First-principles data

Crystal	Space group	Case	Functional	Remark	Calculated bandgap [eV]	lab value
β-LiGaO₂	-	-	vdW-DF-cx	-	3.28	band gap 5.6 eV (orthorhombic)
BaTm2ZnO5	Pnma	-	PBE+D3	4f levels left out	3.14	-
Cs₂CdSn₃Se₈	P2₁2₁2₁	based on the r²SCAN-rVV10 crystal structure	G0W0@r²SCAN	-	2.46	band gap 2.16 eV (orthorhombic)
HgIn₂Te₄	I-42m	based on the r²SCAN-rVV10 crystal structure	DD-r²SCANH with spin-orbit coupling	-	1.06	band gap 0.9 eV (defect stannite, single crystal, 300 K, direct, E perpendicular to c, electroreflectance)